Calculated properties

the reaction [WO2(C2O4)(OH)(H2O)]⁻(aq) ⇌ [WO2(C2O4)(OH)2]²⁻(aq) + H⁺(aq) (ligand, in any protonation state: oxalate) was studied in ωB97M-V/SMD//B3LYP-D4 with no outer waters and a literature proton hydration energy (remark: this method missed its lab check; the method's mean absolute error on like measurements is 4.1 log units), where its pK_a at 25 °C equals 3.0 and its standard Gibbs free energy of reaction at 25 °C equals 17.4 kJ mol⁻¹.
Within RPBE + harmonic transition-state theory on rescaled r²SCAN geometries and vibrations, Ar migration by the interstitial mechanism in Mo in Im-3m (remark: not checked against measurements; most of the impurity would be trapped at vacancies, so a measured diffusivity would be lower) is found to have a log10 of the diffusion coefficient in m²/s at 100 °C of -9.5, a log10 of the diffusion coefficient in m²/s at 400 °C of -8.5, a log10 of the diffusion coefficient in m²/s at 800 °C of -8.0, an Arrhenius activation energy E_a of diffusion at 400 °C of 0.17 eV and a base-10 logarithm of the Arrhenius prefactor for diffusion in m²/s at 400 °C of -7.2.
Within DFT-PBEsol, chemical (antisite) disorder in Al6Re in No. 63 (long-range atomic order 0.75, ordered limit 1, random limit 0) (remark: the perfect host distorts too) is found to have a root mean square deviation (RMSD) of atomic positions from the lattice sites of 0.26 angstrom and a largest principal strain against the perfect crystal at equal volume (in any cell, uncertain by up to 2 points) of 1.6 %.
A Cl atom (bonded to Ti; one of 4 alike) of gaseous titanium tetrachloride (TiCl4) (free gas-phase molecule) was studied in RPBE ΔSCF on r²SCAN+rVV10 geometries, where its binding energy E_b of the chlorine 2p3/2 level with respect to the vacuum level on a scale anchored to one measured peak equals 205.91 eV and its Cl 2p3/2 binding energy shift relative to Cl bonded to H in gas-phase HCl equals -1.48 eV.
Within DFT-r2SCAN, the N dopant at the O site of amorphous In-Zn-O with cation ratio In:Zn = 5:1 (at the oxygen site whose three bonds to indium measured 2.04, 2.11 and 2.15 Å before defect formation) (remark: a learned potential made the glass; not checked against measurements, and a related check on crystals missed; one site in one model) is found to have a ΔE_rxn of O vacancy filling (½N2 reference, charge 0 → -1, E_F = E_C, negative when favored) of 1.16 eV and a ΔE_rxn of O vacancy filling (½N2 reference, charge +2 → -1, E_F = E_C, negative when favored) of 2.20 eV.
A C vacancy defect adjacent to a B-on-Si substitution in 4H-carborundum (most stable configuration of each charge state) was studied in DFT-r2SCAN (remark: not checked against measurements), where its trace of the relaxation volume tensor for q = +1, E_F at the VBM equals -6.3 Å^3, its relaxation volume at charge +1, Fermi level at the bottom of the conduction band equals -5.9 Å^3, its slope of defect formation energy vs. (001) biaxial tensile strain, charge state +1, Fermi level at VBM equals 269 meV/% and its rate of change of formation energy with axial tensile strain, stress applied along [100] only, charge +1, electron chemical potential at the valence band maximum equals 107 meV/%.
wurtzite GaN with Zn on 4.17% of the cation sites and Ti on 4.17% of the cation sites (stress-free, one quasi-random Ga44Zn2Ti2N48 cell) was studied in DFT (LDA) (remark: not checked against measurements), where its a-axis lattice parameter equals 3.160 angstrom and its c lattice parameter equals 5.141 angstrom.
Within transition-state theory on rev-vdW-DF2//r²SCAN+rVV10, the reaction Ru(tmm)(CO)3 → Ru(tmm)(CO)2* + CO (Ru(tmm)(CO)3 = tricarbonyl(trimethylenemethane)ruthenium) at a full inhibitor layer of trichloro(propyl)silane (bound by Si(nPr)Cl3 + H* → SiC3H7Cl2* + HCl; 2.6 per nm²) on amorphous Si3N4 with 4.3 NH2 and 4.3 NH per nm² (1.16 nm² cell, gas at 10 Pa) (remark: not checked against measurements; a higher saddle may lie on the way; from a constrained structure, not a true saddle; its edge-sharing tetrahedra may be unusually reactive; one patch of a glass that a learned potential made; the slab has a lower form; with estimated vibrations) is found to have an Arrhenius parameter E_a for the rate constant from the adsorbed state at 250 °C of 2.55 eV, a log10 of the rate constant from the adsorbed state in s⁻¹ at 250 °C of -11.1, a log10 of the backward rate constant (s⁻¹) at 250 °C of 5.9 and a base-10 logarithm of the reactive sticking coefficient, 250 °C of -24.4.
Within B2GP-PLYP-D3(BJ)//ωB97X-D3(BJ), the gas-phase dissociative ionization e⁻ + NEtMe → C2H5⁺ + NMe + 2 e⁻ (parent molecule: ethylmethylaminyl radical) (remark: not checked against measurements) is found to have a thermochemical threshold E_th(0 K) of 11.10 eV.
loss of one F atom from adsorbed SiF3N(CH3)2 to the surface, forming SiF2N(CH3)2* and F*, on Si-terminated NbSi2(10-12) was studied in rev-vdW-DF2 (remark: this method missed its lab check; the saddle has no imaginary mode on a rigid slab; the surface itself rearranges; DFT didn't follow the whole path), where its E_TS − E_IS, with the adsorbed reactant as initial state equals 0.57 eV and its apparent activation energy relative to the gas-phase reactant equals 0.00 eV.
C on Si's site next to interstitial O in alpha-quartz SiO2 in P3221 (in its lowest form at each charge) was studied in DFT-HSE06 (remark: not checked against measurements), where its change in defect formation energy at -1.5% volumetric strain under hydrostatic deformation, charge state 0 equals -28 meV, its change in defect formation energy at +1.5% volumetric strain under hydrostatic deformation, charge state 0 equals 32 meV, its E_form(ε_biax = -2%) − E_form(ε_biax = 0), (001) plane, q = 0 equals -99 meV, its E_form(ε_biax = +2%) − E_form(ε_biax = 0), (001) plane, q = 0 equals 122 meV, its change in defect formation energy at -1% strain under uniaxial stress along [100] for charge state 0, most favorable orientation equals -59 meV and its change in defect formation energy at +1% strain under uniaxial stress along [100] for charge state 0, most favorable orientation equals -10 meV.
a short-circuited Pt(001)/PbTiO3(001)/Pt(001) capacitor with a tetragonal P4mm film (17 cation planes thick, ending in TiO2, fcc Pt strained to fit the film, abrupt single-domain model, with Sn in place of all the outermost cations at its top interface, polarized away from the top interface, at the interface that the polarization points toward) was studied in r²SCAN+rVV10 (remark: not checked against measurements), where its distance along the interface normal from the film's last cations to the 1st electrode layer equals 2.07 angstrom, its buckling of the interfacial electrode plane equals 0.00 angstrom, its electrode Bader charge (half nearest the interface) equals -2.13 e/nm², its average atoms-in-molecules (AIM) charge q(O) of the film's outermost oxygen equals -1.19 e and its max. height of film O above the film's terminating cation layer equals -0.42 angstrom.